Computed values

With r2SCAN+U, we obtain for monoclinic Be₆Al₂O₉ (Cm, No. 8) an E_f of -3.02 eV/atom.
Calculations on rhombohedral ordered K₀.₅Na₀.₅LuO₂ (R-3m, No. 166) with r2SCANh yield a magnetic moment per atom of 0.00 μB per atom.